crystal	symmetry	case	functional	result
MnIn2SnO6	R3, #146	-	PBEsol+DMFT	largest lasting moment of a d shell in the paramagnet 4.848 μB; largest instantaneous moment of a d shell 4.863 μB
FeCoNi6	Cmcm, #63	-	PBEsol+DMFT	largest lasting moment of a d shell in the paramagnet 2.541 μB; largest instantaneous moment of a d shell 2.761 μB
Cu3Pb3Se5Te	P3m1	on the lattice of Sn3Pb3Se5Te	PBEsol+DMFT	largest lasting moment of a d shell in the paramagnet 0.009 μB; largest instantaneous moment of a d shell 0.226 μB; mass enhancement of the quasiparticles 1.000
IrCo3Ni	Imm2, #44	-1% biaxial strain in the (010) plane	PBEsol+DMFT	largest lasting moment of a d shell in the paramagnet 0.809 μB; largest instantaneous moment of a d shell 1.620 μB; mass enhancement of the quasiparticles 1.925
Cr4GeC2As	P-6m2	-	PBEsol+DMFT	largest lasting moment of a d shell in the paramagnet 0.873 μB; largest instantaneous moment of a d shell 2.146 μB; mass enhancement of the quasiparticles 1.972
TaNiGa	Cmcm, #63	-	PBEsol+DMFT	largest lasting moment of a d shell in the paramagnet 0.039 μB; largest instantaneous moment of a d shell 1.008 μB; mass enhancement of the quasiparticles 1.129
MnFe3Al2	Cmmm, #65	at 6 GPa	PBEsol+DMFT	largest lasting moment of a d shell in the paramagnet 1.813 μB; largest instantaneous moment of a d shell 2.520 μB; mass enhancement of the quasiparticles 2.812
Pd3GeSe5	R3, #146	-	PBEsol+DMFT	largest lasting moment of a d shell in the paramagnet 0.023 μB; largest instantaneous moment of a d shell 0.903 μB; mass enhancement of the quasiparticles 1.018
Ta2Co	I4/mcm, #140	+1% biaxial strain in the (110) plane	PBEsol+DMFT	largest lasting moment of a d shell in the paramagnet 0.099 μB; largest instantaneous moment of a d shell 1.437 μB; mass enhancement of the quasiparticles 1.077
WCr2PtP	P4/mmm, #123	-	PBEsol+DMFT	largest lasting moment of a d shell in the paramagnet 3.323 μB; largest instantaneous moment of a d shell 3.604 μB
TiPt2CoGe2	P-6m2, #187	at 9 GPa	PBEsol+DMFT	largest lasting moment of a d shell in the paramagnet 0.357 μB; largest instantaneous moment of a d shell 1.660 μB; mass enhancement of the quasiparticles 1.342
MoMn2Al5	I4/mmm	-3% uniaxial strain along [100]	PBEsol+DMFT	largest lasting moment of a d shell in the paramagnet 2.285 μB; largest instantaneous moment of a d shell 2.780 μB